| crystal | symmetry | case | functional | remark | mean electron effective mass [m_e] |
|---|---|---|---|---|---|
| Li4SrAs2 | R-3m | - | WC | - | 0.38 |
| auric bromide (AuBr3) | P21/c | on the lattice of AuCl3 | rev-vdW-DF2 | doubtful: the gap is so narrow that the bands may be inverted | 0.65 |
| β-oxygen (O) | - | +1% biaxial strain in the (0001) plane | HSE06+D3 | - | 2.66 |
| Ga2Al3NP4 | R3m | - | LDA | doubtful: the gap is so narrow that the bands may be inverted | 0.14 |
| NaLiZnSe2 | P3m1 | - | r2SCAN | - | 0.17 |
| C5H8F4N2O | C2/c | +1.5% biaxial strain in the (001) plane, other dimensions held | r2SCAN+rVV10 | doubtful | 2.71 |
| In2WO6 | I-42m | - | mTASK | - | 0.45 |
| silver gallium disulfide (AgGaS2) | R-3m | +2.25% shear strain between [11-20] and [1-100] | HSE06 | - | 0.32 |
| SrSnO3 | Imma | - | r2SCAN | - | 0.33 |
| Pb3CdSeTe3 | Cm | +3% biaxial strain in the (001) plane | GLLB-SC | doubtful | 0.21 |
| carbon dioxide-III | - | - | LDA | - | 0.76 |
| MnB2GeO6 | R-3 | spins ferromagnetic | HISS | doubtful | 0.71 |
| ZnAsP | I212121 | - | mBEEF | - | 0.23 |
| Mn2GeCl6 | C2/m | on the lattice of Mn2GeBr6 | rVV10 | doubtful | 2.80 |
| Mg2TeSO8 | P-4m2 | - | PBEsol | - | 1.04 |
| HgHfN2 | P3m1 | - | r2SCAN+D3(BJ)-ATM | - | 0.14 |
| Co2P2O7 | P21/c | - | PBEsol | doubtful: the gap is so narrow that the bands may be inverted | 5.68 |
| TiSiC2 | P63mc | - | SCAN | - | 0.38 |
| Sr3AsClBr2 | P4/mmm | +1% biaxial strain in the (001) plane | HSE06 | - | 0.41 |
| C2H4N2O2 | P21/c | - | HSE06+D3 | - | 1.26 |
| NaBSe2 | I-42d | - | r2SCAN | doubtful | 0.62 |
| Cs2InSb | P21/m | +0.5% uniaxial strain along [010] | HSE06 | doubtful | 0.62 |
| La3AsS3 | P21/m | - | HSE06 | - | 0.31 |
| C11H12FIN4O3 | P1 | - | rVV10 | doubtful: the cell isn't fully relaxed | 1.94 |
| WInO4 | P-3m1 | - | r2SCAN | - | 2.11 |
| MgCdC2N4 | R-3m | on the lattice of MgZnC2N4 | HSE06 | - | 0.85 |
| ScInGaAlAs4 | Pm | at 2 GPa | r2SCAN | doubtful | 0.52 |
| Mg2GaVO6 | R3 | on the lattice of Mg2InVO6 | r2SCAN | - | 1.31 |
| AuTlCl4 | C2/m | on the lattice of AuTlBr4 | SCAN | doubtful | 1.41 |
| Ba2CPNIBr | Pm | - | vdW-DF-C09 | doubtful | 2.66 |
| C9H5N | P-1 | - | r2SCAN+D3(BJ) | doubtful | 2.09 |
| C5BCl2MnO5 | Fdd2 | at 2 GPa | rVV10 | - | 1.97 |